Computed values

When Li2Ba4Cd3P6 [Cmcm] is calculated with r2SCAN+rVV10, the calculated density is 4.84 g/cm³, the E_compound − E_competing phases is -27 meV/atom and the crystal binding energy relative to isolated atoms is 3.47 eV/atom.
When monoclinic ordered Ta₀.₅Nb₀.₅Se₃ [No. 11] is calculated with PBE, the calculated density is 6.55 g/cm³, the E_compound − E_competing phases is 24 meV/atom, the crystal binding energy relative to isolated atoms is 4.51 eV/atom and the density of states at the Fermi level is 0.25 per eV per atom.
When trigonal Ge1 O6 Sb1 Tl1 [No. 149] is calculated with r2SCAN, the calculated density is 7.66 g/cm³, the E_compound − E_competing phases is 1 meV/atom and the crystal binding energy relative to isolated atoms is 4.27 eV/atom.
When LiSbO3 [C2/m] is calculated with r2SCAN, the calculated density is 5.06 g/cm³, the E_compound − E_competing phases is 16 meV/atom and the crystal binding energy relative to isolated atoms is 4.37 eV/atom.
We ran r2SCAN+rVV10 on fischesserite Ag₃AuSe₂ and found that its calculated density is 9.16 g/cm³, its E_compound − E_competing phases is -17 meV/atom and its crystal binding energy relative to isolated atoms is 3.25 eV/atom. Measurements on it find a density of 9.1 g/cm³ (fischesserite, X-ray density).
When monoclinic K₂(HTeO₃)₂·H₂O [No. 4] is calculated with r2SCAN, the calculated density is 3.25 g/cm³, the E_compound − E_competing phases is 41 meV/atom and the crystal binding energy relative to isolated atoms is 3.63 eV/atom.
We ran r2SCAN+rVV10 on tetragonal vanadium(V) oxide [No. 129] and found that its calculated density is 3.48 g/cm³, its E_compound − E_competing phases is 21 meV/atom and its crystal binding energy relative to isolated atoms is 5.92 eV/atom. Measurements on V2O5 (Pmmn) find a density of 3.357 g/cm³ and a cohesive energy of 5.6292 eV per atom (0 K).
When BiCdSe2I [C2/m] is calculated with vdW-DF3-opt2, the calculated density is 6.91 g/cm³ and the E_compound − E_competing phases is 8 meV/atom.
We ran r2SCAN on rhombohedral H6 Lu1 Ni1 Os1 [No. 160] and found that its calculated density is 8.98 g/cm³ and its crystal binding energy relative to isolated atoms is 3.76 eV/atom.
We ran r2SCAN on cubic Ge4 Ir4 Ra3 [No. 217] and found that its calculated density is 11.40 g/cm³, its crystal binding energy relative to isolated atoms is 4.83 eV/atom and its density of states at the Fermi level is 0.66 per eV per atom.
When YBe2Al2 [Imma] is calculated with r2SCAN, the calculated density is 3.41 g/cm³, the E_compound − E_competing phases is 161 meV/atom, the crystal binding energy relative to isolated atoms is 4.01 eV/atom and the density of states at the Fermi level is 0.35 per eV per atom.
When trigonal As1 Bi1 S1 Te2 [No. 156] is calculated with r2SCAN+D4, the calculated density is 6.50 g/cm³.
When orthorhombic Pb1 S3 Zr1 [No. 62] is calculated with r2SCAN, the calculated density is 5.58 g/cm³, the E_compound − E_competing phases is 40 meV/atom and the crystal binding energy relative to isolated atoms is 4.79 eV/atom.
When rhombohedral Cs2 F6 K1 Sb1 [No. 160] is calculated with r2SCAN+U, the calculated density is 4.24 g/cm³.
When monoclinic Mg1 O4 Sb2 [No. 14] is calculated with r2SCAN, the calculated density is 4.75 g/cm³, the E_compound − E_competing phases is 114 meV/atom and the crystal binding energy relative to isolated atoms is 4.39 eV/atom. Experimentally, Mg1 O4 Sb2 (P42/mbc) has a density of 5.09 g/cm³.
When rhombohedral C3 Ga2 Ti5 [No. 166] is calculated with r2SCAN, the calculated density is 5.32 g/cm³, the E_compound − E_competing phases is 0 meV/atom, the crystal binding energy relative to isolated atoms is 6.09 eV/atom and the density of states at the Fermi level is 0.29 per eV per atom.
We ran r2SCAN on FeNiBe3 [Cmcm] (no spin) and found that its calculated density is 5.54 g/cm³, its crystal binding energy relative to isolated atoms is 4.27 eV/atom and its density of states at the Fermi level is 0.454 per eV per atom.
We ran r2SCAN+rVV10 on monoclinic bromine nitrate [No. 4] and found that its calculated density is 2.84 g/cm³, its E_compound − E_competing phases is 69 meV/atom and its crystal binding energy relative to isolated atoms is 3.05 eV/atom.
We ran r2SCAN+D4 on monoclinic S4 W1 [No. 5] and found that its calculated density is 4.95 g/cm³ and its E_compound − E_competing phases is 41 meV/atom.
When rhombohedral B2 N1 Ta1 Zr1 [No. 160] is calculated with r2SCAN, the calculated density is 9.93 g/cm³, the E_compound − E_competing phases is 125 meV/atom, the crystal binding energy relative to isolated atoms is 7.31 eV/atom and the density of states at the Fermi level is 0.18 per eV per atom.
When tetragonal niobium oxynitride [No. 109] is calculated with r2SCAN+rVV10, the calculated density is 5.20 g/cm³, the E_compound − E_competing phases is 116 meV/atom and the crystal binding energy relative to isolated atoms is 6.72 eV/atom.
We ran r2SCAN+rVV10 on trigonal Ba1 H8 Mg2 Ni1 [No. 164] and found that its calculated density is 3.45 g/cm³, its E_compound − E_competing phases is 41 meV/atom, its crystal binding energy relative to isolated atoms is 2.79 eV/atom and its density of states at the Fermi level is 0.11 per eV per atom.
When Th2PtSi3 [Imm2] is calculated with r2SCAN, the calculated density is 9.83 g/cm³, the E_compound − E_competing phases is -35 meV/atom, the crystal binding energy relative to isolated atoms is 6.31 eV/atom and the density of states at the Fermi level is 0.34 per eV per atom.
We ran r2SCAN on orthorhombic F1 O2 Rb1 Se1 [No. 33] (non-spin-polarized) and found that its calculated density is 3.92 g/cm³ and its crystal binding energy relative to isolated atoms is 3.62 eV/atom.
When AgMo6Se8 [R-3] is calculated with r2SCAN, the calculated density is 6.94 g/cm³, the crystal binding energy relative to isolated atoms is 4.35 eV/atom and the density of states at the Fermi level is 0.679 per eV per atom.
We ran PBEsol on Hf2Zr2CN3 [R-3m] and found that its calculated density is 10.39 g/cm³ and its density of states at the Fermi level is 0.29 per eV per atom.
When tetragonal Ba3 N1 Pb1 [No. 123] is calculated with r2SCAN, the calculated density is 6.12 g/cm³, the E_compound − E_competing phases is 57 meV/atom, the crystal binding energy relative to isolated atoms is 3.42 eV/atom and the density of states at the Fermi level is 0.61 per eV per atom.
When orthorhombic Li1 Sb1 Sr1 [No. 62] is calculated with optB86b-vdW, the calculated density is 4.46 g/cm³ and the E_compound − E_competing phases is -86 meV/atom.
When orthorhombic B3 Na3 O9 Sm2 [No. 46] is calculated with PBEsol, the calculated density is 4.64 g/cm³.
When MgBe2Cl6 [C2] is calculated with r2SCAN+rVV10, the calculated density is 2.08 g/cm³ and the crystal binding energy relative to isolated atoms is 3.76 eV/atom.
We ran r2SCAN+rVV10 on tetragonal beryllium metaphosphate [No. 121] and found that its calculated density is 2.05 g/cm³, its E_compound − E_competing phases is 32 meV/atom and its crystal binding energy relative to isolated atoms is 5.63 eV/atom.
We ran r2SCAN on Cs2NaLaI6 [Fm-3m] and found that its calculated density is 4.03 g/cm³, its E_compound − E_competing phases is 17 meV/atom and its crystal binding energy relative to isolated atoms is 3.12 eV/atom. Experimentally, Cs2NaLaI6 (elpasolite) has a density of 4.2 g/cm³ (approximate value, Ce-doped).